r²SCAN predicts that the (001) surface of Na4AuTl [Fmmm] (ending in 2 Na over Tl) has a work function of 2.73 eV.